First-principles data

* substitutional N at the O site in amorphous InGaZnO4, net defect charge -1, nitrogen as nitride, bound to gallium at 1.88 Å and to three zinc atoms at 1.96, 1.98 and 2.06 Å: DFT (r2SCAN) (remark: a learned potential made the glass) harmonic wavenumber of the highest localised defect vibration (host immobilised) 667 1/cm, Bader charge q_Bader of that N -1.51 e